Calculated properties

According to r2SCAN+rVV10, MnAu8 in I4/mmm has a density of 17.67 g/cm³, an energy above competing phases of 12 meV/atom, a cohesive energy of 3.87 eV/atom and a states at Fermi level of 0.36 per eV per atom.
At the HSE06 level, Cd3ZnSe4 in I-42m shows a net magnetic moment of 0.00 μB/atom.
At the HSE06 level, Cu2InAlSeS3 in P1 shows a calculated least direct gap of 1.88 eV.
At the r²SCAN level, BaGdZn2Ge2 in P6_3/mmc shows a volume of 24.0 Å³/atom.
At the G0W0 from r2SCAN level, HfMoP in P-62m shows a narrowing of the bands at the Fermi level by G0W0 from r2SCAN of 2 %, an occupied bandwidth by G0W0 from r2SCAN of 7.08 eV and a quasiparticle weight Z at the Fermi level by G0W0 from r2SCAN of 0.715.
According to r²SCAN, IrSb2 in P2_1/c has a lattice thermal conductivity along a at 300 K by the Boltzmann equation in r2SCAN of 17.77 W/(m K), a lattice thermal conductivity along b at 300 K by the Boltzmann equation in r2SCAN of 19.44 W/(m K), a lattice thermal conductivity along c at 300 K by the Boltzmann equation in r2SCAN of 19.47 W/(m K), a free path beyond which half of the heat is carried at 300 K by the Boltzmann equation in r2SCAN of 96.3 nm, a mean lattice thermal conductivity with one isotope of each element at 300 K by the Boltzmann equation in r2SCAN of 18.52 W/(m K) and a share of the heat-carrying phonons' scattering that is by four-phonon collisions at 300 K by the Boltzmann equation in r2SCAN of 3.6 %.
At the Kwant, on bands from HSE06 with spin-orbit coupling level, Rb5CuO2S in P4/mmm (remark: or more) shows a tunnelling resistance at zero bias of 5 log₁₀ of Ω cm².
According to r²SCAN, PrRu2Al10 in Cmcm has a width of the hyperbolic range of photon energy of 0.00 eV, a chroma C* of 2, a lightness L* of 81, a redness a* of 0.00, a yellowness b* of 2 and a least plasma energy over polarisations of 2.07 eV.
At the r2SCAN+rVV10 level, a Zr2Nb2C3(001) slab in C2/m shows a surface energy of 2.59 J/m2.
According to G0W0 from PBEsol, tetragonal WSi2 in I4/mmm (start: PBEsol) has a lifetime of electrons at 2 eV by G0W0 from PBEsol of 24.5 fs, an inelastic mean free path of electrons at 2 eV by G0W0 from PBEsol of 14.2 nm, a lifetime of holes at 2 eV by G0W0 from PBEsol of 24.1 fs, an inelastic mean free path of holes at 2 eV by G0W0 from PBEsol of 10.9 nm and an inelastic mean free path of electrons at 5 eV by G0W0 from PBEsol of 3.4 nm.
At the derived from AMSET without the carriers' screening of phonons (r2SCAN's bands fitted to HSE06's, with spin-orbit coupling), and from the phonons' Boltzmann equation (r2SCAN) level, Zn2SeS in P-4m2 shows a peak figure of merit with holes at 900 K for the lattice scaled from 300 K of 0.232.
At the HSEsol level, Hg2CdTeSe2 in I-4m2 shows a calculated least direct gap of 0.16 eV, a density of 7.37 g/cm³ and an energy above competing phases of 14 meV/atom.